Within DFT (r2SCAN), interstitial Zn (Znᵢ) in β-trisilicon tetranitride is found to have a shortest Zn–N bond length, q = +2 of 2.21 Å and a shortest Zn–N bond length, q = -2 of 2.58 Å.

Within DFT (r2SCAN), Zn at the Al position (ZnAl) in Al₇GaN₈ [Cm] (ordered-alloy cell, site 2a, N coordination number 4, mean interatomic distance to these N atoms 1.90 Å) is found to have a shortest Zn–N bond length, q = 0 of 1.96 Å, a magnitude of the Zn displacement from its lattice site for defect charge 0 of 0.06 Å, a shortest Zn–N bond length, q = -1 of 2.02 Å and a magnitude of the Zn displacement from its lattice site for defect charge -1 of 0.02 Å.

Interstitial Zn (Znᵢ) in wurtzite indium mononitride was studied in hybrid DFT (HSE06), where its shortest Zn–N bond length, q = +2 equals 2.03 Å.

Within DFT (r2SCAN), Zn at the Ta position (ZnTa) in tritantalum pentanitride [Cmcm] (occupying 8f with 6 N neighbours at an average 2.09 Å) (remark: this charge state isn't settled) is found to have a shortest Zn–N bond length, q = +1 of 1.94 Å, a magnitude of the Zn displacement from its lattice site for defect charge +1 of 0.25 Å, a shortest Zn–N bond length, q = 0 of 1.94 Å and a magnitude of the Zn displacement from its lattice site for defect charge 0 of 0.24 Å.

Within DD-RSH-CAM, interstitial Zn (Znᵢ) in h-boron nitride is found to have a shortest Zn–N bond length, q = +2 of 2.22 Å, a shortest Zn–N bond length, q = +1 of 2.44 Å, a shortest Zn–B bond length, q = 0 of 2.49 Å and a shortest Zn–B bond length, q = -1 of 2.05 Å.

Within hybrid DFT (HSE06), Zn at the Al position (ZnAl) in Al₇BN₈ [Cm] (alloy with ordered site occupancy, 4b crystallographic site with 4 adjacent nitrogen atoms, 1.90 Å away on average) is found to have a shortest Zn–N bond length, q = +3 of 1.84 Å, a magnitude of the Zn displacement from its lattice site for defect charge +3 of 0.33 Å, a shortest Zn–N bond length, q = +2 of 1.87 Å, a magnitude of the Zn displacement from its lattice site for defect charge +2 of 0.27 Å, a shortest Zn–N bond length, q = -1 of 1.98 Å and a magnitude of the Zn displacement from its lattice site for defect charge -1 of 0.03 Å.

Zn at the Al position (ZnAl) in Al₇N₈Sc [Cm] (ordered-alloy cell, site 2a, N coordination number 4, mean interatomic distance to these N atoms 1.91 Å) was studied in DFT (r2SCAN), where its shortest Zn–N bond length, q = 0 equals 1.99 Å and its magnitude of the Zn displacement from its lattice site for defect charge 0 equals 0.12 Å.